Q: What does LAK on r2SCAN geometries give for an In atom (bonded to 6 O at 2.10 to 2.51 Å) in low-density amorphous InGaZnO$_4$ (5.24 g/cm³) (pristine, quenched model 2) (remark: such values missed their lab check, which had only other elements; a learned potential made the glass)?
A: The QCC C_Q for In-115 is 175 MHz.